Simulation summary

Formula; Space group; Case; Functional; Theoretical E_g [eV]; experiment
ScY2N3; P-3m1; -; r2SCAN+SOC; 0.4; -
Al4PAsSb2; Cm; (010) surface, 10.4 Å film; HSEsol; 1.2; -
stannite Cu2HgSnSe4; I-42m; -; HSE06; 0.3; band gap 0.17 eV (tetragonal)
Ge4Si9C; Cm; -; r2SCAN+rVV10+SOC; 0.0; -